Calculated properties

When BiSn<sub>4</sub>Sb (Pmmm) is calculated with r2SCAN+rVV10, the real dielectric function ε<sub>1</sub>(633 nm) is -27 and the dielectric loss factor ε″ at 633 nm wavelength is 21.
We ran r²SCAN on Pd3Ag (Pmm2) and found that its real dielectric function ε<sub>1</sub>(633 nm) is -8.6 and its dielectric loss factor ε″ at 633 nm wavelength is 17.
When ordered Ca<sub>2</sub>Mg<sub>0.5</sub>Zn<sub>0.5</sub>Ga (R-3m) is calculated with r²SCAN, the real dielectric function ε<sub>1</sub>(633 nm) is -3.6 and the dielectric loss factor ε″ at 633 nm wavelength is 13.
We ran r²SCAN on PdRhMg<sub>4</sub> (P4/mmm) and found that its real dielectric function ε<sub>1</sub>(633 nm) is -9.7 and its dielectric loss factor ε″ at 633 nm wavelength is 8.4.
When CdNi<sub>4</sub>Th (F-43m) is calculated with r²SCAN, the real dielectric function ε<sub>1</sub>(633 nm) is -1.9 and the dielectric loss factor ε″ at 633 nm wavelength is 20.
We ran r²SCAN on YCu3 (Pmmn) and found that its real dielectric function ε<sub>1</sub>(633 nm) is -12 and its dielectric loss factor ε″ at 633 nm wavelength is 11.
We ran r²SCAN on Sr3PdGa3Ge2 (P-62m) and found that its real dielectric function ε<sub>1</sub>(633 nm) is -1.3 and its dielectric loss factor ε″ at 633 nm wavelength is 25.
We ran r²SCAN on Au<sub>2</sub>Cu<sub>4</sub>Pt (I4/mmm) and found that its real dielectric function ε<sub>1</sub>(633 nm) is -9.7 and its dielectric loss factor ε″ at 633 nm wavelength is 15.